Simulation summary

We ran r2SCAN on RbAgTe (space group No. 187) and found that its electron effective mass is 0.10 m0.
When In2AlAsSb2 (space group No. 156) is calculated with r2SCAN, the lowest zone-center optical phonon frequency (negative if imaginary) is 34.45 cm⁻¹, the average κ_L at room temperature is 12.97 W/(m K), the lattice thermal conductivity perpendicular to the c axis at room temperature is 14.24 W/(m K), the κ_ph ∥ c at room temperature is 10.43 W/(m K) and the average lattice thermal conductivity of the isotopically pure crystal at room temperature is 13.05 W/(m K).